Computed values

PBE+D3 run on BiSbS₃ [Cm], sheet, 1 ML finished: ionization potential (IP) = 6.1 eV
PBEsol run on Na3AsS4 [P-421c], (001) surface, 10.8 Å film finished: ionization potential (IP) = 6.0 eV
r2SCAN+D3(BJ) run on SnGeS₂Se₂ [Pm], sheet, 1 ML (remark: doubtful) finished: ionization potential (IP) = 6.4 eV
HSE06@PBE run on alpha-PbF₂ [Pnma], (001) face, film thickness 7.8 Å finished: ionization potential (IP) = 7.7 eV
LDA run on 2H-WTe₂, sheet, 4L finished: ionization potential (IP) = 4.8 eV
PBE run on Al4P3As [R3m], (11-20) surface, 9.8 Å film finished: ionization potential (IP) = 5.6 eV
SCAN run on Mg2CdZnO4 [P3m1], (11-20) surface, 8.4 Å film finished: ionization potential (IP) = 5.9 eV
LDA run on I-Cu₂WS₄, sheet, 4L finished: ionization potential (IP) = 5.9 eV
PBE run on chalcopyrite AgInS₂ [I-42d], (110) face, film thickness 8.2 Å finished: ionization potential (IP) = 5.8 eV
HSE06@PBE run on monoclinic HfO₂, (010) face, film thickness 10.4 Å finished: ionization potential (IP) = 4.8 eV
HSE06@PBE run on RbAsF₆ [R-3], (11-20) face, film thickness 3.8 Å finished: ionization potential (IP) = 11.0 eV
PBE+D3(BJ) run on Li2Mo6P3Cl3 [Pm], sheet, 1 layer (remark: doubtful) finished: ionization potential (IP) = 4.0 eV
r2SCAN+rVV10 run on 2H-MoTe₂ [P6₃/mmc], sheet, 3L finished: ionization potential (IP) = 5.0 eV [experimental value: MoTe2 (P63/mmc): ionisation energy = 4.9 eV ((0001) face, photoemission)]
PBE run on skippenite (Bi₂Se₂Te) [R-3m], sheet, 1 ML finished: ionization potential (IP) = 5.7 eV
LDA run on Si-I, (001) face, slab thickness 8.2 Å, H-passivated finished: ionization potential (IP) = 5.2 eV
HSE06@PBE run on beta-Y₂Si₂O₇ [C2/m], (110) face, film thickness 10.8 Å finished: ionization potential (IP) = 7.6 eV
HSE06@PBE run on LiNbO3, (0001) film, about 9 Å thick, with K for the outermost Li finished: ionization potential (IP) = 4.5 eV
HSE06 run on SnGeSi [Cm], (010) face, slab thickness 8.3 Å, H-passivated finished: ionization potential (IP) = 5.0 eV
optB86b-vdW run on AlOCl [Pmmn], sheet, 3 layers finished: ionization potential (IP) = 7.9 eV
optB88-vdW run on GaAlN₂ [P4/mmm], (110) face, film thickness 16.6 Å finished: ionization potential (IP) = 4.6 eV
PBEsol run on chalcopyrite CuInS2 [I-42d], (110) surface, 5.8 Å film finished: ionization potential (IP) = 5.2 eV [experimental value: CuInS2 (I-42d): ionisation energy = 5.05 eV]
PBE+D3(BJ) run on Al₃PAs₂ [P3m1], (11-20) face, film thickness 6.0 Å finished: ionization potential (IP) = 5.4 eV
HSE06 run on Sb₂Te₃ [R-3m], sheet, 3L finished: ionization potential (IP) = 4.7 eV
r2SCAN run on CdZnO2, (11-20) film, about 8 Å thick (on the ordered crystal's own axes) finished: ionization potential (IP) = 5.9 eV